Simulation summary

A vacancy–O defect pair (V_N–O_N) in wurtzite aluminium nitride (space group P6_3mc) (charge -2, atom: Al with 2 N at 2.09 to 2.11 Å, 3 Al at 2.53 to 2.54 Å and 1 O at 2.59 Å, 1.3 Å from the defect) was studied in HSE06 ΔSCF on r²SCAN geometries (remark: such values missed their lab check, which had only other elements), where its core-level Al 2p binding-energy shift (relative to the perfect crystal) equals -2.52 eV.
Within transition-state theory on optB88-vdW//r²SCAN+rVV10, tricarbonyl(trimethylenemethane)ruthenium adsorbed on a full inhibitor layer of aniline (bound by aniline + OH* → C6H6N* + H2O; 2.3 per nm²) on hydroxylated monoclinic ZrO2(-111), with 4.5 bridging OH per nm² (1.33 nm² cell) (remark: not checked against measurements; with estimated vibrations) is found to have a Arrhenius activation energy of molecular desorption (250 °C) of 0.97 eV, a log10 of the rate constant of molecular desorption in s⁻¹ (150 °C) of 5.9, a log10 of the rate constant of molecular desorption in s⁻¹ (250 °C) of 8.1 and a log10 of the rate constant of molecular desorption in s⁻¹ (350 °C) of 9.6.
Within HSE06 + Boltzmann transport with a constant relaxation time, hafnium diantimonide (space group Pnnm) (r²SCAN meta-GGA geometry, axes labelled b, a, c from longest to shortest) (remark: the same calculation in r2SCAN missed its lab check on Hall coefficients for a constant mean free path; the mean Hall coefficient's sign depends on the scattering that is assumed; so anisotropic that a polycrystal's value can lie far from the mean) is found to have an ordinary weak-field Hall coefficient at 295 K (negative if electron-like) (field along a) of -7.12 ×10⁻¹⁰ m³/C, an ordinary weak-field Hall coefficient at 295 K (negative if electron-like) (field along b) of -8.92 ×10⁻¹⁰ m³/C, an ordinary weak-field Hall coefficient at 295 K (negative if electron-like) (field along c) of -42.6 ×10⁻¹⁰ m³/C and an ordinary weak-field Hall coefficient at 295 K (negative if electron-like) (averaged over directions) of -19.6 ×10⁻¹⁰ m³/C.
Within r²SCAN+rVV10, the removal of one surface atom as HfF4(g) on rearranged F-bearing amorphous HfO2 surface in which 3.3 O atoms per nm² have each been replaced by 2 F (1.20 nm² supercell) (remark: not checked against measurements; a rebuilt layer, which a real surface needn't reach; an upper bound; one patch of a glass that a learned potential made; the slab may be too thin) is found to have a removal energy (at the easiest site found, with any ligands taken from the surface) of 3.53 eV.
gaseous CH2=NH (name: methanimine) was studied in r²SCAN-D4//ωB97X-D3(BJ), where its adiabatic ionization energy equals 9.61 eV.
In replacing Al (In_Al) in scandium trialuminide (space group Pm-3m) was studied in r2SCAN (remark: not checked against measurements), where its solution energy (against bulk In and bulk Al) equals 0.41 eV.
Within PW6B95-D3(BJ)//ωB97X-D3(BJ), the gas-phase silylation AlH(CH3)2 + Si2H6 → Al(SiH3)(CH3)2 + SiH4 (remark: not checked against measurements) is found to have an activation enthalpy at 298 K (from separated reactants, singlet path) of 49.8 kJ/mol.
The reaction OMe* → H2C=O* + H* (ligand's decomposition on a metal; following MeOH → OMe* + H) on uncovered Mo(110) surface (1.12 nm² supercell) was studied in r²SCAN+rVV10, where its activation barrier equals 0.88 eV and its reverse barrier equals 0.73 eV.